Calculated properties

r2SCAN-D4/SMD//B3LYP-D4 with no outer waters and a literature proton hydration energy gives the dissociation of [MoO(OH)2(H2O)3]⁺ into [MoO(OH)3(H2O)], H2O and H⁺ in water (remark: the same calculation in ωB97M-V/SMD missed its lab check; the method's mean absolute error on like measurements is 4.0 log units) a pKa at 25 °C of -2.3.
r2SCAN+rVV10 predicts that the reaction Si-O + H2 → Si-H + H-O of one molecule with one Si-O bond in p-OSG (SiCOH) with 2 CH3 per 3 Si (cell composition Si27C18O45H54) (at one 1.62 Å bond picked for a low transition state, with the attacked Si bonded to 3 O and 1 C, and the leaving O to 2 Si at an angle of 136° to the bond, with the molecule beside it, before it reacts) (remark: the glass is a bond-switching model) has a Bader charge of the attacked Si of 3.15 e, a Bader charge of the leaving O of -1.64 e, a Bader charge of the molecule's attacking H of -0.02 e and a Bader charge of the transferred H of 0.02 e.
LAK on r2SCAN geometries predicts that an O atom (bonded to 2 In and 1 Ga at 1.83 to 2.28 Å) in amorphous In-Ga-Zn-O (In:Ga:Zn = 3:1:2) (defect-free, quenched sample 7) (remark: such values missed their lab check; a learned potential made the glass) has a quadrupole coupling C_Q of ¹⁷O of 4.45 MHz.
a collision-limit estimate on r2SCAN-D4//PBE0-D3(BJ) predicts that the gas-phase reaction AlEt2Cl → AlEt2 + Cl (remark: not checked against measurements) has a log10 of an upper bound on the high-pressure rate constant in s⁻¹ (200 °C) of -39.0, a log10 of an upper bound on the high-pressure rate constant in s⁻¹ (300 °C) of -29.3 and a log10 of an upper bound on the high-pressure rate constant in s⁻¹ (400 °C) of -22.4.
r2SCAN+rVV10 gives wz-AlN:Mg,Ta with 4.17% Mg and 2.08% Ta as percentages of all cation sites (stress-free, one quasi-random Al45Mg2TaN48 cell, uniform polarization reversal through the layered hexagonal structure) a volume per cation site (at the transition state) of 19.92 Å³, a c/a ratio (at the transition state) of 1.307 and a calculated band gap (at the transition state) of 2.45 eV.
optB88-vdW//rev-vdW-DF2 predicts that the reaction Ru(CH2CHCHCH2)(CO)2* → Ru(CO)2* + CH2CHCHCH2* on Ru(0001) (remark: the same calculation in rev-vdW-DF2 missed its lab check; the saddle has no imaginary mode on a rigid slab) has an activation barrier from the adsorbed reactant of 0.42 eV.
scalar-relativistic CCSD(T) predicts that the H + Ne system (two neutral atoms in free space) (lowest electronic state found, relative to the separate atoms) (remark: not checked against measurements) has an interaction energy (2 Å apart) of 0.158 eV, an interaction energy (2.2 Å apart) of 0.077 eV and an interaction energy (2.4 Å apart) of 0.035 eV.
CCSD(T)//ωB97X-D3(BJ) predicts that the gas-phase dissociative ionization e⁻ + WO2(NMe2) → WO2⁺ + NMe2 + 2 e⁻ (remark: not checked against measurements) has a thermochemical threshold energy at 0 K of 12.98 eV.
LAK on r2SCAN geometries gives a Ga atom (neighbours O at 1.83, 1.83 and 1.92 Å; nearest metal Ga at 2.61 Å; 4.38 Å from the defect) with the most spin in its sphere at an O vacancy holding one H (charge 0; as H on metal; the missing O was bonded to 3 Ga; nearest metals Ga at 1.8 Å, Ga at 1.9 Å, Ga at 2.3 Å, Zn at 3.1 Å and Zn at 3.2 Å) in amorphous gallium-zinc oxide (1:1 Ga:Zn) (remark: a learned potential made the glass; this form is never the stable one in HSE06) a net s spin on the atom (in its PAW sphere) of 0.087 electrons, a net p spin on the atom (in its PAW sphere) of 0.100 electrons and a net d spin on the atom (in its PAW sphere) of 0.011 electrons.
DFT (r2SCAN) predicts that a pair made of an Al-site vacancy and substitutional Si on the Al site in 2H-AlN (charge -1, C1 symmetry) has a bond length Si-N (the shortest at the defect) of 1.683 Å and a net spin moment of 1 μB.
B2GP-PLYP-D3(BJ)//ωB97X-D3(BJ) gives the EI fragmentation pathway LaCl + e⁻ → La⁺ + Cl + 2e⁻ (gas phase) (remark: not checked against measurements; a ground state's spin is unsure; an atom's spin-orbit lowering may be too small) a thermochemical threshold energy at 0 K of 10.76 eV.
RPBE on r2SCAN geometries predicts that a Ge interstitial in CoSi2 (Fm-3m) (remark: not checked against measurements; a lower, disordered structure isn't counted; it pushes an atom of Co off its site) has a solution energy (against bulk Ge) of 1.97 eV.
harmonic transition-state theory on RPBE//rev-vdW-DF2 gives the elementary step SiHI2* + * → SiI2* + H* on Cu(111) (remark: only an estimate, as no saddle converged; a reactant or product has no intact minimum) a log10 of the backward rate constant in s⁻¹ (300 °C, per site at unit coverages) of 10.3.
r2SCAN+rVV10 predicts that an unsupported 3-cation-layer (111) slab cleaved from ferroelectric o-HfO2 (Pca21) (polar axis c, with 4 H2O taken up on each face per 45 Å² cell) (remark: not checked against measurements) has a mean bond length of O bound to 3 cations (at the polarization's negative face) of 2.09 Å, a mean Bader charge of O bound to 3 cations (at the polarization's negative face) of -1.31 e, a mean bond length of O bound to 4 cations (at the polarization's negative face) of 2.17 Å, a mean Bader charge of O bound to 4 cations (at the polarization's negative face) of -1.33 e, a mean bond length of OH bound to 1 cation (at the polarization's negative face) of 2.08 Å and a mean Bader charge of OH bound to 1 cation (at the polarization's negative face) of -0.67 e.
r2SCAN+rVV10 gives the reaction aniline → NHPh* + H* (by N-H scission, with the H going to the surface's N) on bare (100) face of TiN (1.16 nm² cell) a length of the new H-N bond in the product of 1.04 Å.
RPBE//r2SCAN+rVV10 predicts that the reaction O-H* + SiCl4 → O-SiCl3* + HCl (first ligand exchange) on hydroxylated α-cristobalite SiO2(101) with 4.9 single silanols per nm² (1.63 nm² cell) (remark: not checked against measurements) has an adsorption energy before reaction (negative if bound) of 0.25 eV, a reaction energy (from the separated reactants to the separated products) of -0.06 eV, a reaction energy (from the separated reactants to the adsorbed products, before desorption) of -0.16 eV and a desorption energy of the gaseous product of 0.10 eV.
ωB97M-V/SMD//B3LYP-D4 with no outer waters predicts that aqueous-phase [Ni(C4H4NO2)(H2O)5]+ (octahedral, triplet, ligand bound by 1 amide N; ligand, in any protonation state: succinimidate) has a Wiberg bond order from Ni to the ligand's amide N of 0.24, a lowest Wiberg bond order from Ni to water of 0.14 and a highest Wiberg bond order from Ni to water of 0.17.
HSE06-D3(BJ)//r2SCAN+rVV10 gives the etch step (*Si)3SiCl + Cl2(g) → (*Si)2SiCl2 + *SiCl (Cl2 breaking the Si-Si back bond) on Si(111), with one Cl on each top Si atom (1.15 nm² cell) (remark: not checked against measurements; an adsorbed atom ends beneath the surface) a reaction energy (from the separated reactants to the product, at the best site found) of 0.42 eV.
r2SCAN-D4//ωB97X-D3(BJ) predicts that the dissociation of TiHF3 into TiHF2 and F in the gas phase (remark: not checked against measurements) has a bond dissociation energy at 0 K of 6.22 eV.
optB88-vdW//rev-vdW-DF2 gives the elementary step CH3C(CH2)CH2* + * → CH3C(CH)CH2* + H* on Al3Ta(110) with Al termination (remark: not checked against measurements) a reaction energy (each species adsorbed separately) of 1.19 eV.
PBEsol on r2SCAN geometries predicts that substitutional Mn on the Si site in Si2Ti (Fddd) (rich limits set by the pure elements or spontaneous vacancies, ignoring other compounds) (remark: not checked against measurements) has a solution energy (Ti-rich, Mn from bulk Mn) of 0.83 eV and a solution energy (Si-rich, Mn from bulk Mn) of 1.84 eV.
HISS + one-dimensional multiphonon theory with HSE06 coupling predicts that interstitial N in InGaZnO4 (P2/m) (with its cations ordered, net spin 2 μB at charge +1 and 1 μB at charge 0, in a metastable form at charge +1) (remark: one charge is never the lowest (negative U); other routes probably dominate; such values missed their lab check badly, and real capture can be far faster) has a direct multiphonon capture cross-section at 300 K (electron capture at charge +1) of 9.8e-15 cm² and a direct multiphonon capture cross-section at 300 K (hole capture at charge 0) of 7.1e-20 cm².
r2SCAN ΔSCF gives N on C's site next to interstitial N in 4H-SiC (P63mc) (4H polytype, charge 0, on the C site with 4 Si at 1.88 to 1.90 Å, atom: N with 1 N at 1.41 Å and 2 Si at 1.71 Å, part of the defect) (remark: such values missed their lab check) a core-level N 1s binding-energy shift (relative to N on C's site at charge +1) of -1.54 eV, an initial-state part of the N 1s shift (relative to N on C's site at charge +1) of -2.03 eV and a final-state (screening) part of the N 1s shift (relative to N on C's site at charge +1) of 0.49 eV.
r2SCAN-D4//ωB97X-D3(BJ) gives gaseous V(OiPr) (name: isopropoxovanadium) (remark: not checked against measurements) a vertical ionization energy of 6.61 eV, an adiabatic ionization energy of 6.33 eV, a vertical electron affinity of 0.44 eV, an adiabatic electron affinity of 0.51 eV and an anion vertical detachment energy of 0.55 eV.
rev-vdW-DF2 predicts that the elementary step CH3CH(CH3)NCHCHNC(CH2)CH3* → CH3CH(CH3)NCHCHN* + CH3CCH2* on NiSi(111) with mixed Ni/Si termination (remark: this method missed its lab check) has an activation barrier from the adsorbed reactant of 1.36 eV and an energy of the transition state relative to the gas-phase reactant of -2.88 eV.
ωB97X-D3(BJ) predicts that gaseous Nb(O)Me2⁺ (singlet, cation of: dimethyloxoniobium) has a Hirshfeld charge on the Nb atom of 1.24 e, a Hirshfeld charge on the O atom of -0.26 e and a Hirshfeld charge on each methyl ligand of 0.01 e.
RPBE//rev-vdW-DF2 predicts that HI* + * → H* + I* on Al/Ni-terminated NiAl(110), with * a surface site (remark: no saddle, as the path falls straight to the products) has an energy of the proposed path's top above the adsorbed reactant of 0.03 eV and an energy of the proposed path's top relative to the gas-phase reactant of 0.07 eV.
transition-state theory on rev-vdW-DF2//r2SCAN+rVV10 predicts that the reaction BuPO3H2 → O2P(OH)Bu* + H* (by O-H scission; BuPO3H2 = butylphosphonic acid) on amorphous WO3 with 4.1 OH per nm² (a model of tungsten's native oxide) (1.46 nm² cell, gas at 10 Pa) (remark: this method missed its lab check on sticking probabilities; a lower path may exist; one patch of a glass that a learned potential made; with estimated vibrations) has a log10 of the rate constant of the reaction from the adsorbed state in s⁻¹ (250 °C) of 7.2.
scalar-relativistic CCSD(T) gives the Mg + V system (two neutral atoms in free space) (lowest electronic state found, head-on collision, by centre-of-mass energy) (remark: not checked against measurements) a distance of closest approach (at 1 eV) of 2.130 Å, a distance of closest approach (at 3 eV) of 1.864 Å, a distance of closest approach (at 30 eV) of 1.183 Å, a distance of closest approach (at 100 eV) of 0.901 Å, a distance of closest approach (at 300 eV) of 0.630 Å and a distance of closest approach (at 1000 eV) of 0.4207 Å.
r2SCAN+rVV10 on rescaled r2SCAN geometries predicts that interstitial I in Al3Sc (Pm-3m) (I takes a site of Al and pushes that atom out, under 1 bar of I2, if no compound forms) (remark: not checked against measurements; the small cell strains the interstitial, raising its energy) has a log10 of the solubility in I atoms per host atom (100 °C) of -77.1, a log10 of the solubility in I atoms per host atom (400 °C) of -44.7 and a log10 of the solubility in I atoms per host atom (800 °C) of -29.6.
HSE06 ΔSCF on r2SCAN geometries predicts that a Ge-site vacancy in tetragonal GeO2 (charge -4, atom: O with 2 Ge at 1.75 to 1.76 Å, 2.0 Å from the defect) (remark: such values missed their lab check) has a core-level O 1s binding-energy shift (relative to the perfect crystal) of -2.95 eV.
HSE06 on r2SCAN geometries gives an O atom (of a hydroxyl; neighbours Zn at 2.10 Å (which has 5 O), In at 2.30 Å (5 O), In at 2.47 Å (6 O), In at 2.58 Å (6 O); H at 0.975 Å; 0.97 Å from the defect) at interstitial H (charge -1; as a hydroxyl; nearest metals Zn at 2.3 Å, Ga at 2.5 Å, In at 2.7 Å, In at 2.7 Å and In at 2.7 Å) in amorphous In-Ga-Zn-O (In:Ga:Zn = 3:2:1) (remark: such values missed their lab check; a learned potential made the glass; it may ionize in a larger cell; metals trap two of the electrons, and in HSE06 such forms are almost never as stable as charge +1; includes a lasting rearrangement of the glass) a quadrupole coupling C_Q of ¹⁷O of -6.04 MHz and a field-gradient asymmetry η of 0.27.